B(Si)-Sn(Si) in diamond cubic silicon (#227) (charge -1, C3v symmetry, local vibrational mode: the 2nd highest of 2) was studied in r2SCAN meta-GGA, where its change in harmonic wavenumber when the defect's boron-11 atom is replaced by boron-10 equals 23.2 1/cm.

Within r2SCAN meta-GGA, N(i)-O(i) in 4H-silicon carbide (#186) (4H polytype, charge -1, Cs symmetry, local vibrational mode: the 2nd highest of 5) is found to have a harmonic ¹⁴N → ¹⁵N isotope shift for the defect N atom of -15.5 1/cm, a ν_harm(¹⁸O) − ν_harm(¹⁶O) for isotopic substitution of the defect O of -3.9 1/cm and a change in harmonic vibrational frequency when carbon-13 replaces one carbon-12 atom 1.42 Å from the defect's nitrogen of -14.4 1/cm.